Q: What does r2SCAN+rVV10 give for an S atom (in C6H5S; bonded to C, and to 3 W of the surface) of reacted PhSH (split into C6H5S (on W) and H (on W)) on bare (110)-oriented tungsten surface (adsorption density 0.88 nm⁻²) (remark: other products may be lower)?
A: The bond length S-C is 1.83 Å, the shortest bond length S-W (to the surface) is 2.49 Å, the longest bond length S-W (to the surface) is 2.52 Å and the height above the adsorbate-free surface's top heavy atom is 1.9 Å.

Q: What does r2SCAN+rVV10 give for an S atom (in C2H5S; bonded to C, and to Al of the surface; accepting 2 H bonds from O) of the adsorbed product of the step OH* + EtSH → SEt* + H2O on hydroxylated α-Al2O3(0001) surface with 15.3 bridging OH groups per nm² (adsorption density 0.73 nm⁻²) (remark: the product may have lower forms)?
A: The bond length S-C is 1.83 Å, the bond length S-Al (to the surface) is 2.54 Å, the shortest hydrogen-bond length from H to its acceptor (accepted from O) is 2.15 Å and the height above the adsorbate-free surface's top heavy atom is 1.2 Å.

Q: What does r2SCAN+rVV10 give for an S atom (in C2H5S; bonded to C, and to 2 In of the surface) of reacted EtSH (split into C2H5S (on In) and H (on O)) on adsorbate-free In2O3(111) in the bixbyite structure (adsorption density 0.56 nm⁻²) (remark: other products may be lower)?
A: The bond length S-C is 1.84 Å, the shortest bond length S-In (to the surface) is 2.65 Å, the longest bond length S-In (to the surface) is 2.69 Å and the height above the adsorbate-free surface's top heavy atom is 0.9 Å.